DFT results

Calculations on gaseous W(CO)4(CNMe) (name: tetracarbonyl(methyl isocyanide)tungsten) with ωB97M-V//ωB97X-D3(BJ) yield a W 5d share of the orbital emptied by vertical ionization of 64 %, a O 2p share of the orbital emptied by vertical ionization of 18 %, a C 2p share of the orbital emptied by vertical ionization of 12 %, a N 2p share of the orbital emptied by vertical ionization of 4 % and a root-mean-square radius of the orbital emptied by vertical ionization of 1.9 Å.
Calculations on gaseous W(PF3) (name: (trifluorophosphine)tungsten) with ωB97M-V//ωB97X-D3(BJ) (remark: a ground state's spin is unsure) yield a W 5d share of the orbital emptied by vertical ionization of 71 %, a P 3p share of the orbital emptied by vertical ionization of 17 %, a F 2p share of the orbital emptied by vertical ionization of 6 %, a share of the orbital emptied by vertical ionization that lies outside the free atoms' occupied shells of 5 % and a root-mean-square radius of the orbital emptied by vertical ionization of 1.6 Å.
With ωB97M-V//ωB97X-D3(BJ), we obtain for gaseous WCl4(NH2) (name: amidotetrachlorotungsten) a W 5d share of the orbital emptied by vertical ionization of 65 %, a Cl 3p share of the orbital emptied by vertical ionization of 28 % and a root-mean-square radius of the orbital emptied by vertical ionization of 1.7 Å.
With ωB97M-V//ωB97X-D3(BJ), we obtain for gaseous WOCl2 (name: dichlorooxotungsten) (remark: a ground state's spin is unsure) a W 5d share of the orbital emptied by vertical ionization of 70 %, a Cl 3p share of the orbital emptied by vertical ionization of 27 % and a root-mean-square radius of the orbital emptied by vertical ionization of 1.6 Å.
With ωB97M-V//ωB97X-D3(BJ), we obtain for gaseous WI2 (name: tungsten diiodide) a W 5d share of the orbital emptied by vertical ionization of 62 %, a I 5p share of the orbital emptied by vertical ionization of 37 % and a root-mean-square radius of the orbital emptied by vertical ionization of 2.0 Å.
With ωB97M-V//ωB97X-D3(BJ), we obtain for gaseous WF3(NH2) (name: amidotrifluorotungsten) a W 5d share of the orbital emptied by vertical ionization of 69 %, a W 6s share of the orbital emptied by vertical ionization of 28 % and a root-mean-square radius of the orbital emptied by vertical ionization of 1.4 Å.
With ωB97M-V//ωB97X-D3(BJ), we obtain for gaseous W(CO)5(CNMe) (name: pentacarbonyl(methyl isocyanide)tungsten) a W 5d share of the orbital emptied by vertical ionization of 62 %, a O 2p share of the orbital emptied by vertical ionization of 18 %, a C 2p share of the orbital emptied by vertical ionization of 14 %, a N 2p share of the orbital emptied by vertical ionization of 5 % and a root-mean-square radius of the orbital emptied by vertical ionization of 2.0 Å.
With ωB97M-V//ωB97X-D3(BJ), we obtain for gaseous WFCl3 (name: trichlorofluorotungsten) a W 5d share of the orbital emptied by vertical ionization of 63 %, a Cl 3p share of the orbital emptied by vertical ionization of 29 %, a F 2p share of the orbital emptied by vertical ionization of 4 % and a root-mean-square radius of the orbital emptied by vertical ionization of 1.7 Å.
Calculations on gaseous WO2Br (name: bromodioxotungsten) with ωB97M-V//ωB97X-D3(BJ) yield a W 5d share of the orbital emptied by vertical ionization of 57 %, a W 6s share of the orbital emptied by vertical ionization of 26 %, a O 2p share of the orbital emptied by vertical ionization of 11 % and a root-mean-square radius of the orbital emptied by vertical ionization of 1.4 Å.
Calculations on gaseous WH3 (name: tungsten trihydride) with ωB97M-V//ωB97X-D3(BJ) yield a W 5d share of the orbital emptied by vertical ionization of 99 % and a root-mean-square radius of the orbital emptied by vertical ionization of 1.2 Å.
With ωB97M-V//ωB97X-D3(BJ), we obtain for gaseous WMe3 (name: trimethyltungsten) a W 5d share of the orbital emptied by vertical ionization of 90 %, a H 1s share of the orbital emptied by vertical ionization of 8 % and a root-mean-square radius of the orbital emptied by vertical ionization of 1.4 Å.
With ωB97M-V//ωB97X-D3(BJ), we obtain for gaseous WF (name: tungsten monofluoride) a W 5d share of the orbital emptied by vertical ionization of 83 %, a F 2p share of the orbital emptied by vertical ionization of 10 %, a share of the orbital emptied by vertical ionization that lies outside the free atoms' occupied shells of 6 % and a root-mean-square radius of the orbital emptied by vertical ionization of 1.3 Å.